Crystal & Symmetry & Functional & Result \\
\hline
BaAu$_{4}$In & C2/m & r²SCAN & ⟨ε$_{2}$^inter⟩ (800–2500 nm) 44 \\
MgTi2Rh3 & P4/mmm & r²SCAN & Re(ε) at 633 nm 5.1; absorptive part ε$_{2}$ of the complex permittivity for 633 nm light 17 \\
Nb$_{6}$MnGa$_{2}$ & P-62m & r²SCAN & volume-normalised absorption cross-section of a small spherical particle in water over 400–700 nm 11 μm²/μm³; volume-normalised absorption cross-section of a small spherical particle in water over 700–1350 nm 4.0 μm²/μm³ \\
Pb2Mg(BO3)2 & C2/m & r²SCAN & effective hole mass along a direction 2° from the a axis 0.61 m₀; m$_{h}$* (∥ b) 0.98 m₀; valence-band hole effective mass at an angle of 2° to the reciprocal axis c* 2.3 m₀ \\
BaGd$_{2}$PdO$_{5}$ & P4/mbm & r²SCAN & stiffness coefficient c$_{11}$ 211 GPa; stiffness coefficient c$_{12}$ 116 GPa; stiffness coefficient c$_{13}$ 85.9 GPa; stiffness coefficient c$_{33}$ 278 GPa; stiffness coefficient c$_{44}$ 60.2 GPa; stiffness coefficient c$_{66}$ 76.6 GPa \\
VPd$_{2}$Pt$_{8}$ & C2/m & r²SCAN & shear modulus G 81.8 GPa; Young's modulus E 221 GPa; Poisson's ratio 0.35; density 18.4 g/cc; bulk modulus (K) 243 GPa; universal anisotropic index 0.46 \\
La$_{2}$ZnGa & Fm-3m & r²SCAN & L* (CIELAB colour) 83; a* -4; color parameter b* 0.00; chroma (C*$_{ab}$) 4 \\
Heusler alloy Ru$_{2}$TiGe & - & r²SCAN & pressure derivative of the band gap -7.6 meV/GPa; computed change in band gap per unit volumetric strain 1.90 eV; computed rate of change of the minimum vertical gap with the natural logarithm of volume -0.96 eV; bulk modulus (K) 248 GPa \\
BaMg6In6 & Immm & r²SCAN & ε″ (interband, 3 eV) 10; ε″ (interband, 5 eV) 1.9 \\
HfTi$_{2}$P & Cmcm & r²SCAN & mean Bader atomic volume of hafnium 18.2 Å³; mean Bader atomic volume of titanium 13.4 Å³; mean Bader atomic volume of phosphorus 21.2 Å³ \\
LiBaScF$_{6}$ & P-31c & r²SCAN & m$_{h}$* (ab plane) 10 m₀; hole eff. mass (c direction) 5.7 m₀ \\
Rh$_{4}$ZnAl$_{3}$ & Pmmm & r²SCAN & unscreened intraband plasma energy 4.59 eV; smallest principal Drude plasma energy ħω_p 4.39 eV; position of the lowest plasmon resonance 19.74 eV; α$_{s}$ (opaque sample) 46 %; light transmittance τ$_{v}$ of a 10 nm layer 26 %; bandwidth of hyperbolic dispersion 0.00 eV \\
Bi3ScO6 & P21/c & r²SCAN & mean Bader atomic volume of bismuth 17.9 Å³; mean Bader atomic volume of scandium 8.5 Å³; mean Bader atomic volume of oxygen 14.0 Å³ \\
Li2TaVS4 & P-6m2 & r²SCAN & V spin moment magnitude (with SOC) 1.28 μB \\
NaAg2PuBr6 & R-3 & r2SCAN+rVV10 & Pu spin moment magnitude (with SOC) 4.64 μB; net spin moment μ$_{S}$ from a spin-orbit calculation 4.86 μB per formula unit \\
K$_{2}$ZnSi$_{4}$O$_{10}$ & P2$_{1}$2$_{1}$2$_{1}$ & r²SCAN & computed minimum direct band gap 4.97 eV \\